Simulation summary

Within PET-OMat-S (machine-learned potential), hexagonal AlCo$_3$Zr$_2$ (#194) (remark: without LO-TO splitting) is found to have a top zone-centre optical mode of 388 1/cm.